[HSE06+D3(BJ)] ZnSe2C2O6F6 (space group No. 148): hole effective mass (harmonic mean over directions) = 2.617 m0, isotropic shear modulus μ (Hill approximation) = 8.19 GPa, aggregate Young's modulus Y (VRH) = 20.26 GPa, C11 = 34.54 GPa, C12 = 5.24 GPa, C13 = 4.89 GPa
[PBEsol+D3(BJ)] CsLiSnCl6 (space group No. 149) (remark: doubtful): hole effective mass (harmonic mean over directions) = 3.932 m0
[HISS] ordered In0.5Ga0.5As0.25Sb0.5P0.25 (space group No. 6): hole effective mass (harmonic mean over directions) = 0.136 m0, ΔE_mix vs. Pm In2Ga2AsSb3 and Pm In2Ga2AsP3 = 37.12 meV/atom
[PBEsol] LiYS2 (space group No. 160): hole effective mass (harmonic mean over directions) = 0.573 m0
[r2SCAN+D3(BJ)] KNO3 (space group R3m), +1% biaxial strain in the (10-10) plane (remark: doubtful): hole effective mass (harmonic mean over directions) = 3.412 m0
[optB88-vdW] ordered Ba0.8Sr0.2Te (space group No. 166): hole effective mass (harmonic mean over directions) = 0.392 m0
[r2SCAN] Li2AgAsS4 (space group No. 121): hole effective mass (harmonic mean over directions) = 1.294 m0
[r2SCAN] CuAg2C3N3S3 (space group Cm): hole effective mass (harmonic mean over directions) = 0.802 m0, ω_max(Γ) of the simulation cell = 2203 cm-1, ΔE_mix vs. R3m CuCNS and R3m AgCNS = 2.953 meV/atom
[PBEsol] Sr3Ca3GeS8 (space group R-3m): hole effective mass (harmonic mean over directions) = 0.531 m0, isotropic shear modulus μ (Hill approximation) = 32.27 GPa, aggregate Young's modulus Y (VRH) = 80.27 GPa, C11 = 90.80 GPa, C12 = 29.15 GPa
[LDA] caesium tellurate (space group No. 121) (remark: doubtful): hole effective mass (harmonic mean over directions) = 5.620 m0
[r2SCAN+D4+SOC] Ca3NSb (space group No. 194): hole effective mass (harmonic mean over directions) = 0.211 m0
[HSE06] ordered PbS0.25Se0.5Te0.25 (space group No. 25): hole effective mass (harmonic mean over directions) = 0.156 m0
[r2SCAN+D3(BJ)] Hf2ZrS4Se2 (space group No. 156): hole effective mass (harmonic mean over directions) = 0.340 m0
[r2SCAN] In3PAs2 (space group P63mc): hole effective mass (harmonic mean over directions) = 0.086 m0
[r2SCAN] Ba5Sb3P (space group No. 36): hole effective mass (harmonic mean over directions) = 0.579 m0, ω_max(Γ) of the simulation cell = 251.3 cm-1, ΔE_mix vs. Cmce Ba5P4 and Cmce Ba5Sb4 = 38.52 meV/atom
[r2SCAN] CsCP (space group No. 160): hole effective mass (harmonic mean over directions) = 1.914 m0, ω_max(Γ) of the simulation cell = 1236 cm-1
[TASK] MgCd2ZnS4 (space group P-42m): hole effective mass (harmonic mean over directions) = 0.570 m0
[MGGAC] SrInGeH (space group No. 156): hole effective mass (harmonic mean over directions) = 0.185 m0
[vdW-DF-cx] Sr2TlInCl6 (space group No. 146): hole effective mass (harmonic mean over directions) = 4.870 m0
[PBEsol] CsSiO6I (space group No. 149) (remark: doubtful): hole effective mass (harmonic mean over directions) = 2.605 m0
[TASK] BeCd2Hg3Te6 (space group No. 156): hole effective mass (harmonic mean over directions) = 0.163 m0
[r2SCAN] Mg2GeS4 (space group Fd-3m) (remark: doubtful): hole effective mass (harmonic mean over directions) = 0.412 m0
[LDA] CdSc2O4 (space group No. 111): hole effective mass (harmonic mean over directions) = 1.739 m0
[PBEsol] InGa3Al2Sb6 (space group No. 21): hole effective mass (harmonic mean over directions) = 0.071 m0, isotropic shear modulus μ (Hill approximation) = 28.42 GPa, aggregate Young's modulus Y (VRH) = 71.87 GPa, polycrystalline Poisson's ratio ν (Hill average) = 0.264, H_V (empirical estimate) = 4.291 GPa